Si vacancy near the interface of SiO2 on 4H-SiC(11-20), 2.2 Å into the 4H-SiC from interface 2, at a site bonded to 4 C
functional: HSE06
remark: one site in one model; the defect moves or rebonds away from this site; includes a wider rearrangement of the stack; this method missed its lab check
vertical charge transition level (charge +2 to +1) above the valence-band maximum of 4H-SiC: 1.63 eV
E_relax after vertical transition (+2 → +1): 0.43 eV
vertical charge transition level (charge +1 to +2) above the valence-band maximum of 4H-SiC: 0.75 eV
E_relax after vertical transition (+1 → +2): 0.45 eV
mass-weighted atomic displacement on charge capture or emission, ΔQ (+2/+1): 0.8 amu^½ Å